DFT results

1T-TiTe$_{2}$, point defect Bi$_{Te}$, -1.6% equibiaxial strain parallel to (0001), Bi doping level 25% by rev-vdW-DF2 => N(E) within ~0.4 eV of E$_{F}$ 0.568 states/eV per atom
intermetallic Sc$_{2}$Al (No. 194), point defect Ga$_{Al}$, 1 out of 12 by DFT (PBE) (remark: doubtful) => N(E) within ~0.4 eV of E$_{F}$ 1.061 states/eV per atom
NiAs-type CrSb (11$\bar{2}$0), 8.0 Å slab by DFT-LDA => N(E) within ~0.4 eV of E$_{F}$ 0.689 states/eV per atom, spin polarisation near the Fermi level 39.30 %, highest spin moment of any atom 3.484 μ_B
NbMo3Se8 (P-6m2) by r2SCAN+D3(BJ)-ATM => N(E) within ~0.4 eV of E$_{F}$ 0.207 states/eV per atom
Hf8C5 (R-3m) by TPSS => N(E) within ~0.4 eV of E$_{F}$ 0.405 states/eV per atom
intermetallic W$_{3}$Mo$_{5}$ (No. 12), neutral point defect V$_{W}$ (next to 5 Mo and 3 W), 32 atoms per supercell by DFT (PBEsol) => N(E) within ~0.4 eV of E$_{F}$ 0.585 states/eV per atom
AgCuIn4 (I422) by DFT-LDA => N(E) within ~0.4 eV of E$_{F}$ 0.397 states/eV per atom
Hf2NP (R-3m), C substituting for N, 14.3% C by DFT (PBE) => N(E) within ~0.4 eV of E$_{F}$ 0.249 states/eV per atom
TaSiAs (No. 129), point defect Mn$_{Ta}$, 1 out of 8 by DFT-LDA => N(E) within ~0.4 eV of E$_{F}$ 0.288 states/eV per atom, spin polarisation near the Fermi level 4.47 %, total magnetic moment per cell 2.204 μ_B, highest spin moment of any atom 2.139 μ_B
hafnium zirconium nitride (HfZr$_{7}$N$_{8}$) (No. 12), point defect Pb$_{Zr}$ (site 2 of 4), 1 out of 14 by DFT (PBE) => N(E) within ~0.4 eV of E$_{F}$ 0.330 states/eV per atom
intermetallic FePdPb$_{4}$ (No. 97), point defect Cu$_{Fe}$, doped with 12.5% copper by r2SCAN meta-GGA => N(E) within ~0.4 eV of E$_{F}$ 0.530 states/eV per atom, spin polarisation near the Fermi level -25.48 %, total magnetic moment per cell 19.92 μ_B, highest spin moment of any atom 3.059 μ_B
TaW$_{3}$S$_{6}$Te$_{2}$ (No. 156) by optB88-vdW (remark: doubtful) => N(E) within ~0.4 eV of E$_{F}$ 0.265 states/eV per atom
In$_{2}$PSb (No. 166), point defect Sn$_{Sb}$, doped with 14.3% tin by DFT (PBE) => N(E) within ~0.4 eV of E$_{F}$ 0.463 states/eV per atom
intermetallic LaIn$_{6}$ (No. 125) by DFT (PBEsol) => N(E) within ~0.4 eV of E$_{F}$ 0.275 states/eV per atom
Zr3Se4Te2 (P3m1), neutral F interstitial, 36-atom cell by r2SCAN meta-GGA => N(E) within ~0.4 eV of E$_{F}$ 0.155 states/eV per atom
Pd$_{6}$Si$_{2}$Ge (No. 174) by DFT (PBEsol) => N(E) within ~0.4 eV of E$_{F}$ 0.214 states/eV per atom, mixing energy relative to Pd$_{2}$Ge and Pd$_{2}$Si in the P31m structure -13.31 meV atom⁻¹
intermetallic Ti$_{3}$TaAl$_{8}$ (No. 8) by DFT (PBEsol) => N(E) within ~0.4 eV of E$_{F}$ 0.440 states/eV per atom
Ti$_{2}$ZrCN$_{2}$ (No. 156), point defect B$_{N}$ (next to 6 Ti), doped with 25% boron by DFT (PBEsol) => N(E) within ~0.4 eV of E$_{F}$ 0.321 states/eV per atom
tungsten oxide (WO$_{2}$) (No. 70) by DFT-LDA => N(E) within ~0.4 eV of E$_{F}$ 0.278 states/eV per atom
intermetallic Ni$_{3}$Zn$_{2}$Al (No. 123) by DFT-LDA => N(E) within ~0.4 eV of E$_{F}$ 0.467 states/eV per atom
HfNi2Si2 (I4/mmm), Bi substituting for Si, 1 in 10 by r2SCAN+rVV10 => N(E) within ~0.4 eV of E$_{F}$ 0.461 states/eV per atom
nickel phosphide (NiP$_{3}$) (No. 204), neutral point defect P$_{i}$, 32 atoms per supercell by DFT-LDA => N(E) within ~0.4 eV of E$_{F}$ 0.447 states/eV per atom
tantalum tungsten carbide (TaWC$_{2}$) (No. 25), neutral point defect V$_{Ta}$, 32 atoms per supercell by r2SCAN meta-GGA => N(E) within ~0.4 eV of E$_{F}$ 0.425 states/eV per atom
NbWSe$_{2}$Te$_{2}$ (No. 187), neutral point defect V$_{W}$, 24 atoms per supercell by DFT-LDA => N(E) within ~0.4 eV of E$_{F}$ 0.640 states/eV per atom
rutile-type IrO$_{2}$, neutral point defect V$_{Ir}$, 24 atoms per supercell by DFT (PBE) => N(E) within ~0.4 eV of E$_{F}$ 0.538 states/eV per atom
lithium iron phosphide (LiFeP) (No. 129), point defect Sb$_{P}$, 1 out of 8 by SCAN (remark: doubtful) => N(E) within ~0.4 eV of E$_{F}$ 0.480 states/eV per atom
MoN (P63/mmc) by RPBE => N(E) within ~0.4 eV of E$_{F}$ 0.393 states/eV per atom
intermetallic AuCuSn$_{2}$ (No. 156), point defect Li$_{Cu}$ (site 3 of 3), 1 out of 9 by DFT (PBEsol) => N(E) within ~0.4 eV of E$_{F}$ 0.326 states/eV per atom
Hf3MoC4 (R-3m), neutral C vacancy (next to 3 Hf and 3 Mo), 32-atom cell by DFT (PBE) => N(E) within ~0.4 eV of E$_{F}$ 0.238 states/eV per atom
manganese rhodium arsenide (MnRhAs) (No. 189), point defect Cu$_{Rh}$, doped with 16.7% copper by WC => N(E) within ~0.4 eV of E$_{F}$ 0.559 states/eV per atom, spin polarisation near the Fermi level -33.07 %, total magnetic moment per cell 18.64 μ_B, highest spin moment of any atom 3.284 μ_B
VSiC2 (P3m1), neutral Si-on-C antisite (next to 4 V), 32-atom cell by r2SCAN meta-GGA (remark: doubtful: the average over energy may be far from the value at the Fermi level itself, and can even change the other way) => N(E) within ~0.4 eV of E$_{F}$ 0.381 states/eV per atom
Rb$_{2}$SbCl$_{6}$ (No. 225) by PBE+D3(BJ) (remark: doubtful) => N(E) within ~0.4 eV of E$_{F}$ 0.251 states/eV per atom